Crystal; Symmetry; Case; Theory; Remark; Result
Zr2Pt2PbSi; R3m; -; PBEsol; without LO-TO splitting; highest phonon wavenumber at q = 0 (without LO–TO splitting) 286 cm⁻¹
LuCuNO; P4/mmm; -; vdW-DF2; doubtful: it includes the strain energy of another functional's geometry; ΔEf -1.46 eV/atom
VGa; Cmmm; -; LDA; -; "polycrystalline transverse sound velocity 2.902 km s⁻¹; Debye temperature ΘD from the average sound velocity 410.3 K"
K2NiF4-type Ca2SiO4; I4/mmm; +2% biaxial strain in the (100) plane, other dimensions held; PBEsol; -; calculated band-gap energy 4.26 eV
CsAs; Cmcm; -; HSE03; -; density of states N(E) averaged over approximately EF ± 0.2 eV 0.445 states/eV per atom
Ba4Sn3GeO12; P1; -; MACE-MPA-0 (machine-learned potential); -; "Hill shear modulus 26.13 GPa; Young's modulus E in the Hill approximation 67.01 GPa; highest Γ-point phonon frequency of the simulation cell 716.8 cm⁻¹; Poisson's ratio νH in the Hill approximation 0.282; speed of sound (longitudinal, polycrystalline) 4.095 km s⁻¹; polycrystalline transverse sound velocity 2.256 km s⁻¹"
NbCu; P4/mmm; -; PBEsol; -; volume per atom 14.5 Å³ per atom
AgTl3P2Se2; P-4m2; -; PET-OMAD-S (machine-learned potential); -; B0 52 GPa
GaAlS3; Cc; -; r2SCAN+D3(BJ)-ATM; -; static dielectric constant κ 8.6
In5NP3As; Imm2; -; GFN1-xTB (tight binding); -; "Hill shear modulus 20.55 GPa; Young's modulus E in the Hill approximation 55.73 GPa; Poisson's ratio νH in the Hill approximation 0.356; calculated Vickers hardness (empirical relation) 3.103 GPa; speed of sound (longitudinal, polycrystalline) 4.254 km s⁻¹; polycrystalline transverse sound velocity 2.012 km s⁻¹"
Mg3Cd3S4Te2; P3m1; -; MS0; -; volume per atom 27.6 Å³ per atom
ordered SiSe0.5S1.5; P-3m1; -; RPA@r2SCAN; -; energy relative to the composition-weighted average of SiS2 and SiSe2 in their P-3m1 forms 25.76 meV per atom